DFT results

DFT-r2SCAN run on AgBi2Pd8 [No. 12] finished: 400–700 nm absorption cross section per volume of a sphere in water in the small-particle limit = 17 μm²/μm³, 700–1350 nm absorption cross section per volume of a sphere in water in the small-particle limit = 4.5 μm²/μm³
DFT-r2SCAN run on Ca2Zn17 [R-3m] finished: 400–700 nm absorption cross section per volume of a sphere in water in the small-particle limit = 9.7 μm²/μm³, 700–1350 nm absorption cross section per volume of a sphere in water in the small-particle limit = 3.7 μm²/μm³
DFT-r2SCAN run on AuNiSb4 [No. 14] finished: 400–700 nm absorption cross section per volume of a sphere in water in the small-particle limit = 9.2 μm²/μm³, 700–1350 nm absorption cross section per volume of a sphere in water in the small-particle limit = 2.9 μm²/μm³
DFT-r2SCAN run on La5Pd2Pt5 [No. 12] finished: 400–700 nm absorption cross section per volume of a sphere in water in the small-particle limit = 14 μm²/μm³, 700–1350 nm absorption cross section per volume of a sphere in water in the small-particle limit = 7.7 μm²/μm³
DFT-r2SCAN run on Cu2F8In [No. 97] finished: 400–700 nm absorption cross section per volume of a sphere in water in the small-particle limit = 4.5 μm²/μm³, 700–1350 nm absorption cross section per volume of a sphere in water in the small-particle limit = 2.0 μm²/μm³
DFT-r2SCAN run on YTh2B6C3 [P6/mmm] finished: 400–700 nm absorption cross section per volume of a sphere in water in the small-particle limit = 17 μm²/μm³, 700–1350 nm absorption cross section per volume of a sphere in water in the small-particle limit = 9.0 μm²/μm³
DFT-r2SCAN run on In5Mg5Sn2 [No. 12] finished: 400–700 nm absorption cross section per volume of a sphere in water in the small-particle limit = 5.1 μm²/μm³, 700–1350 nm absorption cross section per volume of a sphere in water in the small-particle limit = 1.9 μm²/μm³
DFT-r2SCAN run on Pt2SbSnSr [No. 129] finished: 400–700 nm absorption cross section per volume of a sphere in water in the small-particle limit = 27 μm²/μm³, 700–1350 nm absorption cross section per volume of a sphere in water in the small-particle limit = 7.3 μm²/μm³
DFT-r2SCAN run on Ba2InSn6 [No. 164] finished: 400–700 nm absorption cross section per volume of a sphere in water in the small-particle limit = 13 μm²/μm³, 700–1350 nm absorption cross section per volume of a sphere in water in the small-particle limit = 4.3 μm²/μm³
DFT-r2SCAN run on AlN2SnTi4 [No. 187] finished: 400–700 nm absorption cross section per volume of a sphere in water in the small-particle limit = 14 μm²/μm³, 700–1350 nm absorption cross section per volume of a sphere in water in the small-particle limit = 6.0 μm²/μm³
DFT-r2SCAN run on antiperovskite manganese copper nitride finished: 400–700 nm absorption cross section per volume of a sphere in water in the small-particle limit = 15 μm²/μm³, 700–1350 nm absorption cross section per volume of a sphere in water in the small-particle limit = 6.2 μm²/μm³
DFT-r2SCAN run on B33 PtZr finished: 400–700 nm absorption cross section per volume of a sphere in water in the small-particle limit = 15 μm²/μm³, 700–1350 nm absorption cross section per volume of a sphere in water in the small-particle limit = 5.3 μm²/μm³
DFT-r2SCAN run on La2Mg4RhPt [Amm2] finished: 400–700 nm absorption cross section per volume of a sphere in water in the small-particle limit = 19 μm²/μm³, 700–1350 nm absorption cross section per volume of a sphere in water in the small-particle limit = 6.2 μm²/μm³
r2SCAN+rVV10 run on SbSnY2 [No. 63] finished: 400–700 nm absorption cross section per volume of a sphere in water in the small-particle limit = 12 μm²/μm³, 700–1350 nm absorption cross section per volume of a sphere in water in the small-particle limit = 5.9 μm²/μm³
r2SCAN+rVV10 run on F2La2N [No. 164] finished: 400–700 nm absorption cross section per volume of a sphere in water in the small-particle limit = 11 μm²/μm³, 700–1350 nm absorption cross section per volume of a sphere in water in the small-particle limit = 26 μm²/μm³
r2SCAN+rVV10 run on As7In8Sb [No. 216] finished: 400–700 nm absorption cross section per volume of a sphere in water in the small-particle limit = 8.3 μm²/μm³, 700–1350 nm absorption cross section per volume of a sphere in water in the small-particle limit = 1.4 μm²/μm³
DFT-r2SCAN run on GeIrRhZn [No. 216] finished: 400–700 nm absorption cross section per volume of a sphere in water in the small-particle limit = 14 μm²/μm³, 700–1350 nm absorption cross section per volume of a sphere in water in the small-particle limit = 6.2 μm²/μm³
DFT-r2SCAN run on RhZn3 [No. 221] finished: 400–700 nm absorption cross section per volume of a sphere in water in the small-particle limit = 26 μm²/μm³, 700–1350 nm absorption cross section per volume of a sphere in water in the small-particle limit = 4.5 μm²/μm³
DFT-r2SCAN run on Ca3InMg2Pt3 [No. 38] finished: 400–700 nm absorption cross section per volume of a sphere in water in the small-particle limit = 27 μm²/μm³, 700–1350 nm absorption cross section per volume of a sphere in water in the small-particle limit = 5.6 μm²/μm³
DFT-r2SCAN run on Al2Ir2Mg [No. 127] finished: 400–700 nm absorption cross section per volume of a sphere in water in the small-particle limit = 17 μm²/μm³, 700–1350 nm absorption cross section per volume of a sphere in water in the small-particle limit = 6.8 μm²/μm³
DFT-r2SCAN run on NbScZn17 [No. 160] finished: 400–700 nm absorption cross section per volume of a sphere in water in the small-particle limit = 8.6 μm²/μm³, 700–1350 nm absorption cross section per volume of a sphere in water in the small-particle limit = 4.2 μm²/μm³
DFT-r2SCAN run on C14 Laves phase DyMg2 [P63/mmc] finished: 400–700 nm absorption cross section per volume of a sphere in water in the small-particle limit = 22 μm²/μm³, 700–1350 nm absorption cross section per volume of a sphere in water in the small-particle limit = 5.9 μm²/μm³
DFT-r2SCAN run on Mo2Pd3 [I4/mmm] finished: 400–700 nm absorption cross section per volume of a sphere in water in the small-particle limit = 11 μm²/μm³, 700–1350 nm absorption cross section per volume of a sphere in water in the small-particle limit = 2.8 μm²/μm³
DFT-r2SCAN run on Ir6VW [No. 187] finished: 400–700 nm absorption cross section per volume of a sphere in water in the small-particle limit = 5.9 μm²/μm³, 700–1350 nm absorption cross section per volume of a sphere in water in the small-particle limit = 2.7 μm²/μm³